Simulation summary

Task: estimate the r2SCAN+rVV10 result for a vacuum-separated ZrO2 (001) slab containing 4 cation planes and constructed from the tetragonal structure (space group P42/nmc) (indexed on a 3.6 × 3.6 × 5.2 Å cell, with 2 H2O taken up on each face per 26 Å² cell) (remark: not checked against measurements; it may have no barrier to the lower form; only metastable).
Answer: average metal–oxygen bond distance for surface O bonded to 2 cations 2.02 Å, mean Bader charge q_B of μ_2-O at the surface -1.27 e, average metal–oxygen bond distance for surface O bonded to 4 cations 2.24 Å and mean Bader charge q_B of μ_4-O at the surface -1.34 e